With PET-OMAD-S (machine-learned potential), we obtain for SnGeO4 in Pmn2_1 ([100] axis strained uniaxially by -1%) an E(ε) − E(0) of 1.102 meV per atom and a tension-positive uniaxial stress of -3.284 GPa. Calculations on Cs3BrI2 in C2/m (+3% biaxial strain in the (010) plane) with SevenNet-l3i5+D3(BJ) (machine-learned potential) yield an E(ε) − E(0) of 4.788 meV per atom and a mean in-plane normal stress in the tension-positive convention of 0.512 GPa. With PBEsol, we obtain for Al4P2AsSb in Pmm2 ([001] axis strained uniaxially by +3%) an E(ε) − E(0) of 4.655 meV per atom and a tension-positive uniaxial stress of 2.254 GPa. Calculations on Ge3C2S2 in P3 ((0001) biaxial strain, ε_∥ = +3%, ε_⊥ = 0) with r2SCAN yield an E(ε) − E(0) of 3.628 meV per atom and a mean in-plane normal stress in the tension-positive convention of 0.966 GPa. With r2SCAN+D3(BJ), we obtain for NbOCl3 in P-42_1m (+3.6% uniaxial deformation along [100], cell otherwise fixed) an E(ε) − E(0) of 0.900 meV per atom and a tension-positive uniaxial stress of 0.533 GPa. With r2SCAN+D3(BJ), we obtain for RuO4 in P-43n (-1.2% biaxial strain in the (111) plane) an E(ε) − E(0) of 0.879 meV per atom and a mean in-plane normal stress in the tension-positive convention of -0.488 GPa. Calculations on Sn2S3Se in Imm2 (+0.75% biaxial strain in the (001) plane) with PET-OMat-S (machine-learned potential) yield an E(ε) − E(0) of 0.534 meV per atom and a mean in-plane normal stress in the tension-positive convention of 0.446 GPa. With Tersoff (force field), we obtain for a sheet of BN (-1.2% uniaxial strain along a shortest lattice vector) an E(ε) − E(0) of 3.059 meV per atom and a uniaxial stress (tension positive) of -3.022 N/m. Calculations on a 2D slab of WMoS4 (both in-plane lattice constants changed by -1.5%) with PBEsol yield an E(ε) − E(0) of 7.743 meV per atom and an average in-plane stress σ_2D (+ tensile, − compressive) of -2.855 N/m. With MACE-MPA-0 (machine-learned potential), we obtain for face-centered cubic Ni (-0.5% biaxial strain parallel to (111)) an E(ε) − E(0) of 0.772 meV per atom and a mean in-plane normal stress in the tension-positive convention of -2.287 GPa. Calculations on Cd3HgSe2Te2 in Pmm2 ((001) biaxial strain, ε_∥ = -3%, ε_⊥ = 0) with LDA yield an E(ε) − E(0) of 21.07 meV per atom and a mean in-plane normal stress in the tension-positive convention of -3.819 GPa. Calculations on Th2Sn3Bi3 in R-3m ([0001] axis strained uniaxially by +1.5%) with r2SCAN yield an E(ε) − E(0) of 1.361 meV per atom and a tension-positive uniaxial stress of 0.896 GPa. Calculations on a sheet of NiO (-1.2% uniaxial strain in its plane, at right angles to a shortest lattice vector) with rigid-ion Morse (force field) yield an E(ε) − E(0) of -16.53 meV per atom and a uniaxial stress (tension positive) of 0.763 N/m. With PET-OMat-S (machine-learned potential), we obtain for RbAuC2N2 in R-3 (+1.6% biaxial strain parallel to (0001)) an E(ε) − E(0) of 0.321 meV per atom and a mean in-plane normal stress in the tension-positive convention of 0.123 GPa. With PBE, we obtain for AgTlTe in Pnma (+1.6% biaxial strain parallel to (001)) an E(ε) − E(0) of 1.291 meV per atom and a mean in-plane normal stress in the tension-positive convention of 0.441 GPa. With MACE-MPA-0 (machine-learned potential), we obtain for SrMnCoAs2 in I-4m2 (+1.6% biaxial strain in the (001) plane, other dimensions held) an E(ε) − E(0) of 4.536 meV per atom and a mean in-plane normal stress in the tension-positive convention of 2.305 GPa. Calculations on Pt3Zn3Sn2 in P-6m2 (+3% biaxial strain in the (0001) plane, other dimensions held) with PBEsol yield an E(ε) − E(0) of 21.15 meV per atom and a mean in-plane normal stress in the tension-positive convention of 6.232 GPa. With PET-OMat-S (machine-learned potential), we obtain for Ba2HfO4 in I4/mmm ([001] axis strained uniaxially by -3%) an E(ε) − E(0) of 8.167 meV per atom and a tension-positive uniaxial stress of -5.324 GPa. Calculations on GeSi2N4 in Cc ([010] axis strained uniaxially by -2.4%) with PET-MAD-S 1.6+D3(BJ) (machine-learned potential) yield an E(ε) − E(0) of 6.759 meV per atom and a tension-positive uniaxial stress of -8.865 GPa. With PET-OMat-S (machine-learned potential), we obtain for BaCrO2 in P4/mmm (-2% biaxial strain parallel to (001)) an E(ε) − E(0) of 11.12 meV per atom and a mean in-plane normal stress in the tension-positive convention of -5.505 GPa. With CHGNet 0.3.0 (machine-learned potential), we obtain for ZnSiO3 in C2/m (-2.4% biaxial strain parallel to (010)) an E(ε) − E(0) of 11.28 meV per atom and a mean in-plane normal stress in the tension-positive convention of -8.169 GPa. With PBE, we obtain for ScLuAl2O6 in P-3m1 (+1.5% [0001]/[1-100] shear strain) an E(ε) − E(0) of 1.037 meV per atom and a shear component of the stress tensor of 2.029 GPa. Calculations on AuCuSn2 in P-3m1 (+3% uniaxial strain along [0001], other dimensions held) with PET-OMAD-S (machine-learned potential) yield an E(ε) − E(0) of 7.990 meV per atom and a tension-positive uniaxial stress of 3.987 GPa. With PET-OMAD-S (machine-learned potential), we obtain for RuRh in P2/m (+1.5% biaxial strain parallel to (010)) an E(ε) − E(0) of 11.12 meV per atom and a mean in-plane normal stress in the tension-positive convention of 8.642 GPa.